DFT results

Compound & Symmetry & Case & Method & Remark & Result \\
\hline
K2PtC2 & P-3m1 & +3.6% shear strain between [11-20] and [1-100] & SCAN & - & energy difference ΔE with respect to the unstrained lattice 1.062 meV per atom; σ$_{shear}$ 0.429 GPa \\
La1 Na1 O6 Ti2 & #123 & - & rVV10+U & doubtful & electron effective mass 0.72 m0 \\
NbTa2C3 & P-3m1 & - & DFT-PBEsol & - & formation energy from the elements -0.66 eV per atom \\
Al1 Ga1 In1 O6 Sc1 & #146 & [0001] axis strained uniaxially by +1.5% & rSCAN & - & electron effective mass 0.36 m0 \\